{"formula": "C", "sg": "Fd3̄m, No. 227", "case": "substitutional Ru, charge +1, spin 1/2, about D2d symmetry, nucleus: Ru with 12 C at 1.82 to 2.58 Å, part of the defect and with the most spin", "xc": "DD-PBE0 on HSE06 geometries", "remark": "transition-metal guests' couplings missed their lab check; the orbital term is left out, and may be large", "¹⁰¹Ru isotropic hyperfine constant [MHz]": 34.3, "axial component b of the ¹⁰¹Ru hyperfine tensor (A∥ = A_iso + 2b) [MHz]": -33.4}
{"formula": "α-cristobalite SiO₂(101) slab bearing 4.9 single silanols (≡Si-OH) per square nanometer of surface", "case": "band of the bend of OH bonded to Si (the lower in wavenumber of 2 such; one mode per cell) at the reacting site after the step O-H* + SiMe2(NMe2)2 → O-SiMe2(NMe2)* + HNMe2, A_cell = 1.6 nm²", "xc": "r2SCAN+rVV10", "remark": "not checked against measurements; the product may have lower forms", "per-cell infrared absorption intensity for light polarized normal to the surface [km/mol]": 5.6}
{"formula": "elementary step AlH(CH₃)₂* + * → AlH(CH₃)* + CH₃* on Al-terminated NiAl(100)", "xc": "harmonic transition-state theory on rev-vdW-DF2", "remark": "this method missed its lab check on barriers; the saddle has no imaginary mode on a rigid slab", "log10(kf/s⁻¹) at 200 °C": 12.6, "log10(kf/s⁻¹) at 300 °C": 12.6, "log10(kf/s⁻¹) at 400 °C": 12.6, "log10 of the backward rate constant in site⁻¹ s⁻¹ at 300 °C and unit coverages": 6.0, "reactive sticking coefficient at 300 °C (log10)": 0.0}
{"formula": "β-Ga₂O₃", "sg": "C2/m, No. 12", "case": "W at the Ga position, charge +1, spin 1, on the Ga site with 6 O at a mean 2.00 Å, about C1 symmetry, nucleus: Ga with 6 O at 1.92 to 2.08 Å, 3.1 Å from the atom with the most spin", "xc": "DFT-HSE06", "remark": "the isotropic part lacks core polarization", "gallium-69 contact hyperfine constant [MHz]": 109, "anisotropic part (A∥ − a_iso)/2 of the ⁶⁹Ga hyperfine interaction [MHz]": 1.75}
{"formula": "SiH on Si-terminated Mo₃Si(110) with 14.8 preadsorbed Si atoms per nm²", "case": "lateral cell area: 1.35 nm²", "xc": "r2SCAN+rVV10//rev-vdW-DF2", "remark": "the same calculation in rev-vdW-DF2 missed its lab check on clean surfaces; an adsorbed state may be short-lived; the layer has a lower arrangement that the search missed", "energy of formation from SiH₄(g) and H₂(g) [eV]": -0.07, "shift in adsorption energy vs. the clean surface (positive if weaker) [eV]": 0.63}
{"formula": "Ruddlesden-Popper Sr5Ti4O13 with 2 K for Sr and 2 Ta for Ti in 2 formula units", "case": "lowest arrangement found, stress-free, space group C2, the ideal Ruddlesden-Popper cell's axes a ≤ b", "xc": "PBEsol on r2SCAN+rVV10 geometries", "remark": "this method missed its lab check", "ion-clamped dielectric constant in the a direction": 5.45, "optical dielectric constant along the b axis": 5.45, "optical permittivity ε∞ along c": 4.99}
{"formula": "orthorhombic (Pca2_1) ZrO₂(001) ferroelectric capacitor with Ti-terminated TiN(111) electrodes at zero bias", "case": "8 cation planes thick, rock-salt TiN strained to fit the film, abrupt single-domain model, polarization counted from cubic fluorite, with 1/2 N added for each outermost cation at its top interface, polarized toward the top interface, at the interface that the polarization points toward", "xc": "r2SCAN+rVV10", "remark": "not checked against measurements; the film reconstructed here", "interfacial separation (outermost film cations to first electrode plane) [Å]": 2.69, "buckling of the first electrode layer [Å]": 0.24, "σ_Bader (electrode half next to the interface) [e/nm²]": 9.53, "average Bader charge per N atom in the film's outermost N layer [e]": -1.84, "average Bader charge per O atom in the film's outermost O layer [e]": -1.38, "signed distance from the film's outermost cation plane to its outermost nitrogen atom (outward positive) [Å]": 1.36}
{"formula": "amorphous Zr2Al2O7", "case": "reaction Zr-O + H2 → Zr-H + H-O of one molecule with one Zr-O bond, at one 2.21 Å bond picked as typical, with the attacked Zr bonded to 7 O, and the leaving O to 2 Al and 1 Zr at angles of 97° and 139° to the bond", "xc": "r2SCAN on r2SCAN+rVV10 geometries", "remark": "barely checked against measurements; a learned potential made the glass; probably about 0.2 eV too low, to judge by coupled cluster on molecules; the search is unsure in glasses with a metal; includes the molecule's move from another atom, where it may react more easily; the attacked bond doesn't fully break; a higher saddle may lie on the way", "activation energy relative to the molecule's lowest-energy state next to the bond [eV]": 1.32}
{"formula": "H interstitial near where pseudomorphic In₀.₅Ga₀.₅As meets the (001) face of InP", "case": "3.1 Å into In₀.₅Ga₀.₅As from interface 1, bonded to 1 As in charge state +1 and to 1 Ga in charge state -1", "xc": "DFT-r2SCAN", "remark": "one site in one model; one charge is only metastable; its depth differs with its charge; the same calculation in HSE06 missed its lab check", "(+1/-1) charge transition level above the VBM of In₀.₅Ga₀.₅As [eV]": 0.56, "(0/-1) charge transition level above the VBM of In₀.₅Ga₀.₅As [eV]": 0.29}
{"formula": "gaseous Ca(O2CH)2", "case": "name: bis(formato)calcium", "xc": "binary-encounter-Bethe (BEB) theory on G0W0 levels//ωB97X-D3(BJ)", "remark": "not checked against measurements", "total cross section for ionization by electron impact at 100 eV [Å²]": 12.6, "total cross section for ionization by electron impact at 200 eV [Å²]": 10.7, "total cross section for ionization by electron impact at 500 eV [Å²]": 6.59, "total cross section for ionization by electron impact at 1000 eV [Å²]": 4.08}
{"formula": "IrO₂", "sg": "P4₂/mnm, No. 136", "case": "vacancy-mediated migration of Sb, Ir-site species + V_Ir pair, chemical-potential range cut off by elemental precipitation or spontaneous vacancies, stability against other compounds not imposed", "xc": "PBEsol on r2SCAN geometries", "remark": "the same calculation in r2SCAN missed its lab check; a structure wasn't relaxed in its final electronic state; diffusion in real samples may be far faster", "Q with thermal equilibrium vacancies (Ir-rich limit) [eV]": 7.52, "Q with thermal equilibrium vacancies (O-rich limit) [eV]": 4.87}
{"formula": "zircon (ZrSiO₄)", "case": "Y at the Zr position adjacent to La at the Zr position, most stable geometry for each charge state", "xc": "DD-r2SCAN", "remark": "the supercell may bias an open shell's anisotropy; not checked against measurements", "P_min (q = -1, EF at VBM), lowest principal value of the elastic dipole tensor Pij (P > 0 for expansion) [eV]": 34.8, "elastic dipole tensor, middle principal component, q = -1, EF at VBM, positive if the defect expands the lattice [eV]": 37.6, "highest elastic dipole principal value for the defect with charge -1, Fermi level at the top of the valence band (expansion positive) [eV]": 44.7}
{"formula": "(0001) surface of AlN with an F : top-Al ratio of 3 : 4", "case": "reaction Al* + F* + Si(CH3)3(OCH3)(g) → Al(OCH3)* + SiF(CH3)3(g) at a top Al atom (originally bonded to 3 N and 3 F), A = 1.33 nm² per surface cell", "xc": "RPBE//r2SCAN+rVV10", "remark": "not checked against measurements; the polar slab has an unscreened field", "ΔE of ligand uptake [eV]": -0.64}
{"formula": "Ru replacing Mo at the coincidence heterointerface of the tetragonal polymorph of MoSi₂, (110) face, and the Ti-terminated (111) face of TiN", "case": "interfacial solute density of one atom per 0.71 nm², 4:9 surface cells in coincidence at 0.1°, TiN side strained by 0.9% and 0.6%", "xc": "DFT-r2SCAN", "remark": "not checked against measurements; an idealized interface, with no sites tried inside the TiN; the conductor would break within itself first", "EFS^seg, bulk MoSi₂ substitutional site to MoSi₂ fracture surface (negative if bound) [eV]": -1.66}
{"formula": "c-BN", "case": "S at the N position adjacent to O at the N position, charge +1, spin 1/2, about Cs symmetry, nucleus: B with 3 N at 1.53 to 1.54 Å and 1 S at 1.78 Å, 2.66 Å from the atom with the most spin", "xc": "DFT-HSE06", "remark": "this charge is never the stable one; in a test radical the isotropic part was over 25% off the all-electron value", "isotropic ¹¹B hyperfine coupling constant [MHz]": 26.3, "A_dip(¹¹B) (A∥ = A_iso + 2A_dip) [MHz]": 2.57}
{"formula": "amorphous In-Zn oxide (In:Zn = 2:1)", "case": "H atom (neighbours Zn at 1.61 Å (which has 3 O), Zn at 1.66 Å (3 O); nearest O at 2.54 and 2.55 Å) at an O vacancy holding one H (charge 0; as H on metal; the missing O was bonded to 2 In and 2 Zn; nearest metals Zn at 1.8 Å, Zn at 2.1 Å, In at 2.5 Å, In at 2.8 Å and In at 3.1 Å)", "xc": "HSE06 on r2SCAN geometries", "remark": "not checked against measurements; a learned potential made the glass; it may ionize in a larger cell; this form is never the stable one in HSE06", "¹H a_iso [MHz]": 30.1, "smallest-magnitude eigenvalue of the ¹H hyperfine matrix [MHz]": 27.7, "second-strongest principal hyperfine coupling to the hydrogen-1 nucleus [MHz]": 27.9, "principal value of A(¹H) with the largest magnitude [MHz]": 34.7}
{"formula": "free-standing (0001) La₂O₃ slab (hexagonal, P-3m1) comprising 4 cation layers", "case": "clean surfaces, biaxial strain ε = -2%, indices of the 3.9 × 3.9 × 6.1 Å bulk cell", "xc": "HSE06 on r2SCAN+rVV10 geometries", "remark": "not checked against measurements", "surface energy γ (mean of both faces, relative to the equally strained crystal) [J m-2]": 0.6, "energy relative to the bulk hexagonal (P-3m1) phase without strain [meV per cation]": 269.2, "energy of the equally strained crystal that it was cut from relative to the bulk hexagonal (P-3m1) phase without strain [meV per cation]": 18.1, "absolute value of the vacuum-level discontinuity across the film [eV]": 0.00}
{"formula": "RhAl", "sg": "Pm3̄m, No. 221", "case": "vacancy-mediated migration of Sn, initial Sn substitution on the Rh sublattice with an Rh vacancy, most stable pair places Sn on an Al site, chemical-potential bounds set by the pure elements or zero vacancy formation energy, no other compounds considered", "xc": "RPBE on r2SCAN geometries", "remark": "the same calculation in r2SCAN missed its lab check; may not be converged with the cell's size; an upper bound; diffusion in real samples may be far faster", "Q with thermal equilibrium vacancies (Rh-rich limit) [eV]": 4.32, "Q with thermal equilibrium vacancies (Al-rich limit) [eV]": 2.73}
{"formula": "2H-WS2", "sg": "P63/mmc", "case": "Cl on S's site next to interstitial H, 2H polytype, at the measured lattice, charge 0, Cs symmetry, local vibrational mode: the 2nd highest of 6, a bend or wag of H across its bonds to W and Cl", "xc": "DFT-r2SCAN", "H→D isotope shift of the defect's harmonic vibrational frequency [cm-1]": -216.8, "harmonic H/D frequency ratio with the defect's H replaced by D": 1.381}
{"formula": "As-substituted zinc blende Al₀.₇₅Sc₀.₂₅N (4.17% of anion sites)", "case": "0 GPa, Al₃₆Sc₁₂N₄₆As₂ quasirandom supercell, single configuration", "xc": "r2SCAN+rVV10", "cell volume per cation [Å3]": 23.38}
{"formula": "wurtzite Zn₀.₆₇Mg₀.₃₃O(0001) capacitor with B-terminated TiB₂(0001) electrodes under short-circuit boundary conditions", "case": "single-domain ordered alloy film of 8 cation planes, less abundant cation in zigzag chains, atomically sharp contacts to AlB₂-type TiB₂ strained to the film", "xc": "RPBE on r2SCAN+rVV10 geometries", "remark": "the same calculation in r2SCAN+rVV10 missed its lab check; the electrode is strained by up to 7.3%; an electrode reconstructed; carriers spilled into the film in r2SCAN+rVV10, so barriers and fields reflect a pinned band edge, not the interface; includes any change in the interface's bonding", "electron barrier change ΔΦn upon polarization switching (away from the electrode minus toward it) [eV]": -2.22}
{"formula": "zincblende GaAs", "sg": "F4̄3m, No. 216", "case": "Te at the As position adjacent to a Ga antisite on the As site, charge 0, spin 1/2, about Cs symmetry, nucleus: Te with 4 Ga at 2.67 to 2.77 Å, part of the defect, 3.94 Å from the atom with the most spin", "xc": "r2SCAN on HSE06 geometries", "spin density integrated over the atom's Voronoi cell [electrons]": 0.046}
{"formula": "Hf₀.₅Zr₀.₅O₂ (orthorhombic, (100) orientation) on SiO₂ (amorphous)", "case": "Zr atom (bonded to 6 O at 1.96 to 2.43 Å; 2.6 Å from the defect's centre; 1.5 Å into the orthorhombic Hf0.5Zr0.5O2 from the interface) at an O vacancy with added 2 H (charge +4; 0.4 Å into the amorphous SiO2 from the interface) in a stack", "xc": "r2SCAN ΔSCF on HSE06 geometries", "remark": "atoms' shifts narrowly missed their lab check; one small model of the interface; the alloy is an ordered stand-in; the passivant doesn't stay bonded at the defect; a final state kept from drawing electrons into an empty level", "Zr 3d BE shift with respect to the mean line of pristine o-Hf₀.₅Zr₀.₅O₂ [eV]": 1.58}
{"formula": "clean CoSi₂(111) with the surface stacking sequence Si/Co/Si", "case": "surface Si atom (bonded to H, 3 Co and 3 Si, and to Si of the adsorbate; 0.1 Å below the adsorbate-free surface's top heavy atom) beside intact adsorbed SiH3, θ = 0.91 nm⁻²", "xc": "RPBE ΔSCF on r2SCAN+rVV10 geometries", "remark": "its lab check passed, but had no case like this", "BE(Si 2p3/2) relative to the Fermi edge with single-line experimental calibration [eV]": 99.53, "EB(Si 2p3/2) − EB(substrate Si 2p3/2) [eV]": 0.03}